DFT results

| crystal | symmetry | system | method | remark | result |
|---|---|---|---|---|---|
| CdGeAsP (010) surface | Cc | terminated by P over Ge, from the bulk band edges | HSE06 | - | ionization potential 5.33 eV |
| BaLa2O4 | Pnma | lanthanum on the barium site (La_Ba), in the growth that favours it most | r²SCAN with HSE06 band edges | further charges may be stable | formation energy with Fermi level at valence band top (charge +1) -3.31 eV |